Sr₂MgAu [Amm2]; r2SCAN meta-GGA; elastic modulus c44 13.0 GPa; elastic modulus c55 12.0 GPa; elastic modulus c66 14.0 GPa
V₂RhPt [Cmmm]; r2SCAN meta-GGA; elastic modulus c11 440 GPa; elastic modulus c12 154 GPa; elastic modulus c13 51.5 GPa; elastic modulus c22 408 GPa; elastic modulus c23 156 GPa; elastic modulus c33 439 GPa
NbMn [Pm3̄m]; r2SCAN meta-GGA; elastic modulus c11 456 GPa; elastic modulus c12 121 GPa; elastic modulus c44 77.7 GPa
NaLi₂BO₃ [P2₁/c]; r2SCAN meta-GGA; elastic modulus c11 141 GPa; elastic modulus c12 52.1 GPa; elastic modulus c13 36.3 GPa; elastic modulus c22 109 GPa; elastic modulus c23 51.7 GPa; elastic modulus c33 103 GPa
C₈H₈N₂S [P1̄]; r2SCAN+rVV10; elastic modulus c24 -0.9 GPa; elastic modulus c25 1.8 GPa; elastic modulus c26 0.8 GPa; elastic modulus c34 -2.8 GPa; elastic modulus c35 2.2 GPa; elastic modulus c36 -2.9 GPa
C7H6N6O6 [P-1]; r2SCAN+rVV10; elastic modulus c24 -0.8 GPa; elastic modulus c25 -0.1 GPa; elastic modulus c26 -1.5 GPa; elastic modulus c34 -3.5 GPa; elastic modulus c35 7.2 GPa; elastic modulus c36 0.1 GPa
BaIn4Ga [Cmcm]; r2SCAN meta-GGA; elastic modulus c11 50.3 GPa; elastic modulus c12 31.2 GPa; elastic modulus c13 35.5 GPa; elastic modulus c22 63.0 GPa; elastic modulus c23 24.5 GPa; elastic modulus c33 50.7 GPa
Pd₂PtSb₄ [C2/m]; r2SCAN meta-GGA; elastic modulus c11 168 GPa; elastic modulus c12 74.4 GPa; elastic modulus c13 52.8 GPa; elastic modulus c22 154 GPa; elastic modulus c23 83.8 GPa; elastic modulus c33 149 GPa
Hf₂Ge [I4/mcm]; r2SCAN meta-GGA; elastic modulus c11 266 GPa; elastic modulus c12 83.8 GPa; elastic modulus c13 74.7 GPa; elastic modulus c33 276 GPa; elastic modulus c44 118 GPa; elastic modulus c66 87.0 GPa
V2Te3 [P21/m]; r2SCAN meta-GGA; elastic modulus c44 36.3 GPa; elastic modulus c55 36.0 GPa; elastic modulus c66 32.2 GPa; elastic modulus c15 1.1 GPa; elastic modulus c25 4.3 GPa; elastic modulus c35 2.9 GPa
GdFe(CN)₆·4H₂O [Cmcm]; r2SCAN+rVV10; elastic modulus c44 20.2 GPa; elastic modulus c55 9.1 GPa; elastic modulus c66 8.9 GPa
La₂CoGaC [P4/mmm]; r2SCAN meta-GGA; elastic modulus c11 157 GPa; elastic modulus c12 39.3 GPa; elastic modulus c13 31.9 GPa; elastic modulus c33 233 GPa; elastic modulus c44 35.9 GPa; elastic modulus c66 23.1 GPa
C₂₀H₁₄CdN₁₆S₂ [P1̄]; r2SCAN+rVV10; elastic modulus c45 1.2 GPa; elastic modulus c46 0.8 GPa; elastic modulus c56 2.9 GPa
CuC₆N₂H₄SCl [Ima2]; r2SCAN+rVV10; elastic modulus c44 6.4 GPa; elastic modulus c55 3.9 GPa; elastic modulus c66 1.7 GPa
Ca₂PtGa₃ [P6₃/mmc]; r2SCAN meta-GGA; elastic modulus c11 136 GPa; elastic modulus c12 41.5 GPa; elastic modulus c13 49.4 GPa; elastic modulus c33 176 GPa; elastic modulus c44 57.7 GPa
C₂₂H₂₄N₂O₆ [P1̄]; r2SCAN+rVV10; elastic modulus c44 6.4 GPa; elastic modulus c55 5.5 GPa; elastic modulus c66 6.5 GPa; elastic modulus c14 -0.4 GPa; elastic modulus c15 0.2 GPa; elastic modulus c16 -3.3 GPa
Y₂NiCu₂ [C2/m]; r2SCAN meta-GGA; elastic modulus c44 36.0 GPa; elastic modulus c55 23.7 GPa; elastic modulus c66 25.2 GPa; elastic modulus c15 21.7 GPa; elastic modulus c25 13.4 GPa; elastic modulus c35 10.2 GPa
UO2(SeO3) [P21/m]; r2SCAN+rVV10; elastic modulus c11 145 GPa; elastic modulus c12 32.4 GPa; elastic modulus c13 0.6 GPa; elastic modulus c22 94.9 GPa; elastic modulus c23 18.3 GPa; elastic modulus c33 45.9 GPa
BaSr₂Au₆ [P6/mmm]; r2SCAN meta-GGA; elastic modulus c11 106 GPa; elastic modulus c12 78.4 GPa; elastic modulus c13 34.8 GPa; elastic modulus c33 51.8 GPa; elastic modulus c44 20.7 GPa
V₃OF₁₁ [Pc]; r2SCAN+U+rVV10; elastic modulus c46 -2.1 GPa
HfTiC [C2/m]; r2SCAN meta-GGA; elastic modulus c44 124 GPa; elastic modulus c55 43.3 GPa; elastic modulus c66 26.1 GPa; elastic modulus c15 -9.3 GPa; elastic modulus c25 29.7 GPa; elastic modulus c35 -39.7 GPa
Ba₂NbOS₃ [Immm]; r2SCAN meta-GGA; elastic modulus c44 28.3 GPa; elastic modulus c55 16.4 GPa; elastic modulus c66 55.3 GPa
Zr₆C₅ [C2/c]; r2SCAN meta-GGA; elastic modulus c46 -9.2 GPa
NbWTe₄ [Cm]; r2SCAN+rVV10; elastic modulus c11 51.1 GPa; elastic modulus c12 30.5 GPa; elastic modulus c13 31.0 GPa; elastic modulus c22 121 GPa; elastic modulus c23 36.7 GPa; elastic modulus c33 126 GPa
Zr₂Co₃Ga [P6₃/mmc]; r2SCAN meta-GGA; elastic modulus c11 295 GPa; elastic modulus c12 89.9 GPa; elastic modulus c13 86.7 GPa; elastic modulus c33 202 GPa; elastic modulus c44 51.1 GPa
Na₂CoSe₂ [Ibam]; r2SCAN meta-GGA; elastic modulus c11 41.6 GPa; elastic modulus c12 29.6 GPa; elastic modulus c13 22.1 GPa; elastic modulus c22 53.3 GPa; elastic modulus c23 18.1 GPa; elastic modulus c33 48.7 GPa
antiperovskite MgCo3C [Pm-3m]; r2SCAN meta-GGA; elastic modulus c11 371 GPa; elastic modulus c12 88.6 GPa; elastic modulus c44 89.3 GPa
Sc5O7 [C2/m]; r2SCAN meta-GGA; elastic modulus c46 14.0 GPa
Ba₂Cd(HPO₄)₂(H₂PO₄)₂ [P2₁/c]; r2SCAN meta-GGA; elastic modulus c11 99.9 GPa; elastic modulus c12 41.2 GPa; elastic modulus c13 55.8 GPa; elastic modulus c22 64.8 GPa; elastic modulus c23 49.9 GPa; elastic modulus c33 110 GPa
Na₂PtO₃ [Fddd]; r2SCAN meta-GGA; elastic modulus c11 172 GPa; elastic modulus c12 61.0 GPa; elastic modulus c13 93.2 GPa; elastic modulus c22 231 GPa; elastic modulus c23 51.6 GPa; elastic modulus c33 230 GPa
Sr₂MnGaS₅ [P1]; r2SCAN meta-GGA; elastic modulus c11 100 GPa; elastic modulus c12 26.2 GPa; elastic modulus c13 25.6 GPa; elastic modulus c22 77.0 GPa; elastic modulus c23 40.0 GPa; elastic modulus c33 66.8 GPa
Er(OH)₂Cl [P2₁/m]; r2SCAN+rVV10; elastic modulus c11 122 GPa; elastic modulus c12 52.0 GPa; elastic modulus c13 20.5 GPa; elastic modulus c22 169 GPa; elastic modulus c23 44.7 GPa; elastic modulus c33 101 GPa